Calculated properties

With MS1, we obtain for Al3ZnNb2 in P63/mmc, #194 a near-Fermi-level density of states (DOS, window half-width ≈ 0.4 eV) of 0.373 states/eV per atom.
With GGA-PBEsol, we obtain for a V_Pd^0 center (next to 2 Cu, 6 In and 6 Pd) in In5CuPd6 in C2/m, #12 (24 atoms/cell) a near-Fermi-level density of states (DOS, window half-width ≈ 0.4 eV) of 0.376 states/eV per atom.